DFT results

| crystal | symmetry | method | result |
|---|---|---|---|
| Al1 Ir1 Sc1 | P-62m | r2SCAN | plasma energy ħω_p 3.58 eV; Fermi velocity v<sub>F</sub> (rms) 3.60 ×10⁵ m/s; ρ<sub>0</sub> × λ 14.9 ×10⁻¹⁶ Ω m²; minimum plasma energy ħω_p 2.73 eV; maximum plasma frequency 4.87 eV; product of bulk resistivity and mean free path (ρ<sub>0λ</sub>) along the optimal axis 7.72 ×10⁻¹⁶ Ω m² |
| Co4 In1 Mg1 | F-43m | r2SCAN | magnesium site moment -0.10 Bohr magnetons; cobalt site moment 1.93 Bohr magnetons; indium site moment -0.03 Bohr magnetons |
| Ba3Pt4Sn4 | Immm | r2SCAN | (ρλ)_max (worst transport axis) 80.3 ×10⁻¹⁶ Ω m² |
| Sr4TlSb3O | I4/mcm | r2SCAN+rVV10 | imaginary part of the interband dielectric function at 0.5 eV 8.2; imaginary part of the interband dielectric function at 0.75 eV 4.4; imaginary part of the interband dielectric function at 1 eV 5.6; imaginary part of the interband dielectric function at 1.25 eV 5.7; imaginary part of the interband dielectric function at 1.5 eV 8.3; imaginary part of the interband dielectric function at 2 eV 13 |
| Tl2PbBr4 | Pbam | r2SCAN+rVV10 | energy separation between the two highest valence bands 0.03 eV |
| Ce2 Li3 Np1 S6 | C2/m | r2SCAN | energy above the convex hull 35 meV atom⁻¹; cohesive energy (E<sub>coh</sub>) 4.90 eV/atom; volumetric mass density 4.53 g cm⁻³; formation energy E<sub>f</sub> calculated with spin–orbit coupling (SOC) -1.985 eV/atom |
| BiScO3 | P21/c | r2SCAN | shear modulus G 47.9 GPa; Young modulus 120 GPa; Poisson ratio 0.26; volumetric mass density 7.16 g cm⁻³; bulk modulus 80.1 GPa; universal anisotropy index A^U 0.67 |
| Fe1 In2 Ir2 Ni1 Ti2 | P-4m2 | r2SCAN | principal component of the electric field gradient at the titanium site -0.87 ×10²¹ V/m²; η<sub>Q</sub>(Ti) 0.85; Ti quadrupolar coupling constant C<sub>Q</sub> (absolute value) 5.18 MHz; highest Ti NQR frequency 1.03 MHz; principal component of the electric field gradient at the iron site -0.09 ×10²¹ V/m²; η<sub>Q</sub>(Fe) 0.00 |
| Sr2DyRuO6 | P21/c | r2SCAN | average electron effective mass 0.99 m0 |
| CaZnOS | Pca21 | r2SCAN + spin-orbit coupling | valence-band spin-splitting energy 0.00 meV; conduction-band spin splitting Δ<sub>c</sub> 0.00 meV |
| Ag1 F6 Hg1 Rb2 | Fm-3m | r2SCAN | modulus of the Ag atomic spin moment with SO coupling 0.36 Bohr magnetons |
| Sr2InNpS6 | P21/c | r2SCAN+rVV10 | principal component of the electric field gradient at the strontium site -3.11 ×10²¹ V/m²; η<sub>Q</sub>(Sr) 0.36; Sr quadrupolar coupling constant C<sub>Q</sub> (absolute value) 23.0 MHz; highest Sr NQR frequency 3.79 MHz; principal component of the electric field gradient at the indium site 3.10 ×10²¹ V/m²; η<sub>Q</sub>(In) 0.07 |
| Bi1 Cs1 Hg1 Te3 | Cmcm | r2SCAN+rVV10 | mean Bader atomic volume of cesium 38.8 Å³; mean Bader atomic volume of bismuth 25.9 Å³; mean Bader atomic volume of mercury 26.8 Å³; mean Bader atomic volume of tellurium 44.0 Å³ |
| Co1 Ga5 Zr1 | P4/mmm | r2SCAN | Zr 4d electron count per atom (filled states) 3.3; E<sub>F</sub>-referenced center of mass of the occupied Zr 4d partial DOS -3.06 eV; Co 3d electron count per atom (filled states) 8.0; E<sub>F</sub>-referenced center of mass of the occupied Co 3d partial DOS -2.08 eV; Ga 4s electron count per atom (filled states) 1.0; E<sub>F</sub>-referenced center of mass of the occupied Ga 4s partial DOS -7.18 eV |
| Ag1 Sn1 Te2 | R-3m | r2SCAN+rVV10 | CIELAB lightness L* 70; colour parameter a* 7; b* (CIELAB color) -20; chroma C* 22 |
| K1 Mo3 O14 P2 | P2<sub>1</sub>/m | r2SCAN+U | magnetic polarization J 0.042 T |